Computed values

Crystal  Method  Remark  Result
Ag diffusion along the Σ9 (221)[1-10] symmetric tilt grain boundary in fcc Cu  DFT (r2SCAN)  this method missed its lab check  sum of migration energy along [11-4] and any defect formation energy 1.17 eV
bulk diffusion of silicon in bcc molybdenum  DFT (PBEsol)  the same calculation in r2SCAN missed its lab check  diffusion activation energy Q, including any defect formation 4.07 eV